Computed values

With r²SCAN shifted to the HSE06 gap, we obtain for SrNb2V2O11 (R-3m) a lowest photon energy with direct absorption coefficient α_dir ≥ 1 μm⁻¹ of 3.92 eV, a theoretical onset energy in excess of the band gap Eg of 0.34 eV, a lowest photon energy with direct absorption coefficient α_dir ≥ 10 μm⁻¹ of 4.33 eV, an α_dir(589 nm) of 0.00 per μm and an ideal solar cell efficiency η (thickness L = 0.5 μm, direct absorption) of 0.3 %. With r²SCAN, we obtain for LuAg(SO4)2 (P21/m) an n-type DOS effective mass of 0.65 m₀, an effective density of states for electrons at T = 300 K of 1.3e+19 cm^-3, an energy separation to the next conduction band of 1.25 eV, a hole effective mass mp* of 3.0 m₀, a hole DOS effective mass of 7.2 m₀ and a NV (300 K) of 4.9e+20 cm^-3. Calculations on monoclinic KSnCl2F (P21/m) with r²SCAN+rVV10 yield a mean atoms-in-molecules (AIM) charge on K of 0.88 e, a mean atoms-in-molecules (AIM) charge on Sn of 1.37 e, a mean atoms-in-molecules (AIM) charge on Cl of -0.73 e and a mean atoms-in-molecules (AIM) charge on F of -0.80 e. Calculations on tetragonal Ti5MnCo4 (P4/mmm) with r²SCAN (remark: metallic, and in good metals electrons carry most of the heat) yield a ratio of bulk to shear moduli (K/G) of 1.85, a longitudinal acoustic velocity of 6.56 km/s, a shear-wave speed cs of 3.67 km/s, an average sound speed v_avg of 4.09 km/s, a Debye temp. of 515 K and a minimum lattice thermal conductivity of 1.4 W m⁻¹ K⁻¹. With r²SCAN, we obtain for Pd9CuGa2 (P4/mmm) an unscreened plasma energy of the conduction electrons of 3.96 eV, a lowest of the three principal unscreened plasma energies of 3.84 eV, a plasmonic FOM (−Re ε/Im ε) at 633 nm of 0.49, an αs (opaque sample) of 32 %, a daylight transmittance of a 10 nm film of 23 % and a spectral extent of optical hyperbolicity of 0.00 eV. Calculations on rhombohedral Ba2BiNbO6 (R-3) with r²SCAN yield a slope of Eg versus pressure of -24.6 meV/GPa, a theoretical hydrostatic deformation potential of the gap (dE_g/dlnV) of 3.28 eV, a theoretical slope of the minimum direct gap vs. ln(V/V0) of 3.30 eV and a modulus of hydrostatic compression of 134 GPa. Calculations on monoclinic C7H4N3OTl (P21/c) with r²SCAN+rVV10 shifted to the HSE06 gap yield a static refractive index n(0) of 1.97, an ε_inf of 3.89, a n(589 nm) of 2.10, a Δn(λ → ∞) of 0.365, a birefringence at 589 nm of 0.436 and an Abbe value of 8.4. Calculations on monoclinic VCrP4 (Cm) with r²SCAN yield a C46 of 14.7 GPa. With r²SCAN, we obtain for SrCuInP2 (C2/m) an electron effective mass of 0.40 m₀. With r²SCAN, we obtain for tetragonal BaCa4Cu2N4 (P4/ncc) an effective hole mass parallel to the ab plane of 7.3 m₀ and a hole effective mass along the c axis of 1.3 m₀. Calculations on trigonal Cs2RbBi2Br9 (P321) with r²SCAN+rVV10 yield a ⟨V_Bader⟩(Cs) of 40.6 Å³, a ⟨V_Bader⟩(Rb) of 32.8 Å³, a ⟨V_Bader⟩(Bi) of 21.6 Å³ and a ⟨V_Bader⟩(Br) of 40.9 Å³. With r²SCAN+rVV10, we obtain for CsLi2AcSb2 (P-3m1) an occupied Sb 5s band center relative to the valence band maximum of -8.04 eV, a number of 5p electrons per antimony atom in filled states of 4.3 and an occupied Sb 5p band center relative to the valence band maximum of -1.23 eV. With r²SCAN, we obtain for tetragonal TiVPd (P4/nmm) a ħω_p of 3.10 eV, an rms Fermi velocity ⟨v_F²⟩^(1/2) of 2.61 ×10⁵ m/s, a product of electrical resistivity ρ and carrier mean free path λ of 14.9 ×10⁻¹⁶ Ω m², a smallest intraband plasma frequency of 2.39 eV, a maximum plasma energy ħω_p of 3.40 eV and a ρλ product along the best axis of 12.3 ×10⁻¹⁶ Ω m². Calculations on rhombohedral SbAs3 (R3m) with r²SCAN+rVV10 yield a density of states at the Fermi level of 0.091 per eV per atom. With r²SCAN, we obtain for tetragonal HfNi2ZnSb2 (I-42d) a mean atoms-in-molecules (AIM) charge on Hf of 1.60 e, a mean atoms-in-molecules (AIM) charge on Ni of -0.67 e, a mean atoms-in-molecules (AIM) charge on Zn of 0.48 e and a mean atoms-in-molecules (AIM) charge on Sb of -0.37 e. Calculations on monoclinic KHg2F8 (C2/m) with r²SCAN+rVV10 yield an effective mass of electrons at an angle of 19° to the normal of the (100) plane of 12 m₀ and an electron effective mass along the b axis of 20 m₀.